Formula & Space group & Functional & Result \\
\hline
UBr2Cl2 & C2/m & r2SCAN+rVV10 & hole density of states mass 12 m_e; effective density of valence states at 300 K 1e+21 per cm³; distance to the next valence band of its spin 0.01 eV \\
K3HgMn2Cl9 & P-3m1 & r2SCAN+U+rVV10 shifted to the HSE06 gap & refractive index at 589 nm (across c) 1.87; refractive index at 589 nm (along c) 1.86 \\
Pb$_2$(PO$_4$)I & P2$_1$/c & r2SCAN shifted to the HSE06 gap & refractive index at 589 nm (at 30° from c) 2.10; refractive index at 589 nm (along b) 2.23; refractive index at 589 nm (at 51° from a) 2.23 \\
Li$_4$Th$_3$Si$_4$ & Immm & r2SCAN & states at Fermi level with spin-orbit coupling 0.37 per eV per atom \\